formula, symmetry, system, theory, surface energy [J/m2]
ThPdIn (101̄0), "P6̄2m, hexagonal", -, r2SCAN, 1.36
FeSb₈(BF₄)₇F₃₆ (001), "Cm, monoclinic", -, r²SCAN+rVV10, 0.12
Sc₁₃Ru₇IrPt₆Si (011̄), "P1, triclinic", -, r2SCAN, 2.01
YHf₂B₆ (101̄0), "P6/mmm, hexagonal", -, r2SCAN, 3.00
Lu8Zr7N6, R3m, (0001) surface, r2SCAN, 1.25
Ba₂FeWO₆ (331), "Fm3̄m, cubic", -, r2SCAN, 0.98
Zn6In5GaAs6Te6, Pmm2, (010) surface, r²SCAN+rVV10, 0.43
NdAlO3, Imma, (130) surface, r2SCAN, 1.71
HfIrAs, P-62m, (21-31) surface, r2SCAN, 1.17
BaSiTeSe₂ (101), "Pnma, orthorhombic", -, r2SCAN, 0.32
PaVO₅ (110), "Pba2, orthorhombic", -, r2SCAN, 0.68
SnGeTeS (101̄4), "R3m, rhombohedral", -, r²SCAN+rVV10, 0.31